Computed values

At the r2SCAN+rVV10 level, a surface Al atom (bonded to 5 O; 1.6 Å below the adsorbate-free surface's top heavy atom) beside reacted WF6 (split into F4W (on Al and O) and 2 × F (on Al)) on bare α-Al2O3(0001) (coverage 0.73 per nm²) (remark: other products may be lower) shows a distance from Al to its nearest bonded O neighbour of 1.75 Å and a maximum Al–O bond length of 2.12 Å.